compound & symmetry & theory & bulk modulus [GPa] \\
\hline
Cs2SiCl5I & I4mm & PET-MAD-S 1.6+D3(BJ) (machine-learned potential) & 13 \\
Al4Ca2SeS7 & #6 & PET-OMAD-S (machine-learned potential) & 41 \\